Calculated properties

| Compound | System | Method | Remark | Dissociation energy at 0 K [eV] |
|---|---|---|---|---|
| reaction CH2SH(g) → H2CS(g) + H(g) | parent molecule: sulfanylmethyl radical | B2GP-PLYP-D3(BJ)//ωB97X-D3(BJ) | not checked against measurements | 1.82 |